At the level of a mean-field microkinetic model on rev-vdW-DF2 (worse than guessing on published processes), thermal ALD of ZrAl3 on Al-terminated D023-ZrAl3(110) from ZrCpCl3, then Al(N(CH3)2)3, then H2 (doses: 10 Pa for 2 s then 100 Pa for 10 s then 100 Pa for 10 s, with 5 s purges) (remark: this model missed its lab check; the model has no sink for the precursor's carbon, so any that stays limits growth; saturation is unsure, as dense layers rebuild the surface; no growth of ZrAl3, with solid AlN favoured; that may be false, as this functional puts deposition too far uphill; the co-reactant alone keeps depositing its own metal; not yet steady) shows a net number of Al atoms deposited per unit area per cycle at 400 °C of 0.052 atoms/nm² and a net number of Zr atoms deposited per unit area per cycle at 400 °C of 0.018 atoms/nm².
According to r²SCAN, In diffusion along the Σ11 (113)[1-10] symmetric tilt grain boundary in fcc Cu (remark: this method missed its lab check) has a vacancy-mediated migration barrier of substitutional In on Cu sites along [1$\bar{1}$0], as an In–vacancy pair of 0.85 eV and a vacancy-mediated migration barrier of substitutional In on Cu sites along [33$\bar{2}$], as an In–vacancy pair of 1.21 eV.
According to optB88-vdW//rev-vdW-DF2, CHNHC(ads) → CHNC(ads) + H(ads) on CoSi$_{2}$(110) with mixed Co/Si termination (remark: not checked against measurements) has a ΔE$_{rxn}$ (species adsorbed separately) of 0.35 eV.
According to r²SCAN, an O atom (bonded to 1 In and 3 Zn; 2.96 Å from the defect) at an O vacancy holding one H (charge +1; as H on metal; the missing O was bonded to 1 In and 2 Zn; nearest metals Zn at 1.9 Å, Zn at 2.0 Å, In at 2.3 Å, Zn at 2.8 Å and Zn at 3.1 Å) in amorphous In-Ga-Zn oxide (In:Ga:Zn = 5:1:6) (remark: not checked against measurements; a learned potential made the glass; includes a lasting rearrangement of the glass; without the cell's charged background, about 0.2 eV higher per unit of positive charge; with the core hole its sign may differ) has an initial-state oxygen 1s core-electron binding energy minus its mean value in the film without defects of 0.23 eV and an O 1s binding energy shift without final-state effects, relative to the same atom in the absence of the defect of 0.11 eV.
According to rev-vdW-DF2, solid Mo(C4H7)(C5H5)(CO)2 (C4H7 has SMILES C=C([CH2-])C) (molecular solid, space group: P21/c, formula units per primitive cell: 4, packing: hypothetical, from the Cr analog) (remark: this method missed its lab check on differences between like compounds) has a ΔZPE of sublimation of -4.0 kJ/mol.
According to HSE06, a Ga dangling bond with As, As, O back bonds plus an extra Cl, near the interface of Al$_{2}$O$_{3}$ and cation-terminated In$_{0.5}$Ga$_{0.5}$As(001) (0.3 Å inside In$_{0.5}$Ga$_{0.5}$As from interface 2, where its bottom cation-terminated (001) surface meets Al$_{2}$O$_{3}$) (remark: one site in one model; the site was built around H, so may be tight; a lower structure may be missing; the passivant also bonds to other atoms; not checked against measurements) has a reaction energy ΔE of passivation by atom exchange with Cl$_{2}$ molecules, for a Fermi level in the middle of the In$_{0.5}$Ga$_{0.5}$As band gap (ΔE < 0 if exothermic) of -1.64 eV and a ΔE$_{r}$ of passivation by HCl releasing 1/2 H$_{2}$ (ΔE$_{r}$ < 0 exothermic), E$_{F}$ = midgap of In$_{0.5}$Ga$_{0.5}$As of -0.66 eV.
According to r2SCAN on HSE06 geometries, a pair made of an Au substitutional and vanadium in an interstitial position in diamond cubic silicon (space group No. 227) (charge 0, spin 1, about C3v symmetry, nucleus: Si with 4 Si at 2.36 to 2.42 Å and 1 V at 2.74 Å, 2.74 Å from the atom with the most spin, mean of 3 alike) has a Voronoi spin population of the atom of 0.075 electrons.
At the DD-PBE0 on HSE06 geometries level, N on O's site next to a vacancy of O in θ-Al2O3 (space group C2/m) (charge 0, spin 1/2, on the O site with 3 Al at a mean 1.83 Å and the O site with 4 Al at a mean 1.93 Å, about Cs symmetry, nucleus: O with 3 Al at 1.75 to 1.88 Å, 1.75 Å from the atom with the most spin, mean of 2 alike) (remark: this charge is never the stable one) shows an isotropic ¹⁷O hyperfine constant A$_{iso}$ of -33.7 MHz, a uniaxial hyperfine constant b of the oxygen-17 nucleus (A∥ = a + 2b) of -6.33 MHz, a quadrupolar coupling constant χ of oxygen-17 of 4.04 MHz and a Voronoi spin population of the atom of 0.040 electrons.